Computed values

Task: estimate the RPBE on r2SCAN+rVV10 geometries result for a slab of Pca2_1 Hf0.5Zr0.5O2(001) in contact on both sides with the Si face of short-circuited WSi2(001) electrodes (8 cation planes thick, ordered alloy, tetragonal WSi2 strained to fit the film, abrupt single-domain model, polarization counted from cubic fluorite) (remark: not checked against measurements).
Answer: internal electric field along the film normal (positive along the polarization) 3.3 MV/cm

Task: estimate the LDA on r2SCAN+rVV10 geometries result for a wurtzite-phase AlN(0001) film with top and bottom NbN(110) electrodes shorted together (thickness 8 cation planes, B1-NbN strained in plane to the ferroelectric, atomically sharp interfaces, monodomain) (remark: not checked against measurements).
Answer: internal electric field along the film normal (positive along the polarization) -3.8 MV/cm

Task: estimate the PBEsol on r2SCAN+rVV10 geometries result for a slab of Pca2_1 HfO2(001) in contact on both sides with the Co face of short-circuited CoSi2(001) electrodes (monodomain ferroelectric 8 cation layers thick, CoSi2 (CaF2 structure) constrained to its in-plane lattice, abrupt interfaces, polarization with respect to Fm-3m fluorite) (remark: not checked against measurements; the electrode is strained by up to 5.6%).
Answer: internal electric field along the film normal (positive along the polarization) 6.4 MV/cm

Task: estimate the self-consistent HSE06 on r2SCAN+rVV10 geometries result for a short-circuited Pd(111)/wurtzite GaN(0001)/Pd(111) capacitor (8-cation-layer film, fcc Pd electrodes strained to the film's lattice, monodomain, sharp interfaces) (remark: not checked against measurements; a hybrid is unreliable in the metal).
Answer: internal electric field along the film normal (positive along the polarization) -1.2 MV/cm

Task: estimate the RPBE on r2SCAN+rVV10 geometries result for a shorted capacitor of wurtzite GaN (0001) between W(110) electrodes (8 cation planes thick, bcc W strained to fit the film, single domain) (remark: not checked against measurements; an interface reacted; a band edge is near the Fermi level in r2SCAN+rVV10, so carriers may spill into the film).
Answer: internal electric field along the film normal (positive along the polarization) 5.5 MV/cm

Task: estimate the LDA on r2SCAN+rVV10 geometries result for a shorted capacitor of tetragonal (P4mm) KNbO3 (001) between IrO2-ended SrIrO3(001) electrodes (17 cation planes thick, ending in KO, cubic perovskite SrIrO3 strained to fit the film, abrupt single-domain model) (remark: not checked against measurements; sensitive to spin; a band edge may be pinned at the Fermi level).
Answer: internal electric field along the film normal (positive along the polarization) -2.6 MV/cm

Task: estimate the r2SCAN+rVV10 result for a wurtzite-phase AlN(0001) film with top and bottom VN(110) electrodes shorted together (thickness 8 cation planes, B1-VN strained in plane to the ferroelectric, atomically sharp interfaces, monodomain) (remark: not checked against measurements; the electrode is strained by up to 7.3%; an electrode reconstructed).
Answer: internal electric field along the film normal (positive along the polarization) -3.0 MV/cm

Q: What does PBEsol on r2SCAN+rVV10 geometries give for an IrAl(001)/BaTiO3(001)/IrAl(001) capacitor (P4mm film, Ir-terminated electrodes) under short-circuit boundary conditions (16 cation planes thick, ending in TiO2 below and BaO above, CsCl-type IrAl strained to fit the film, abrupt single-domain model, polarized toward the top interface) (remark: not checked against measurements; the electrode is strained by up to 6.2%; a band edge may be pinned at the Fermi level)?
A: The internal electric field along the film normal (positive along the polarization) is 1.2 MV/cm.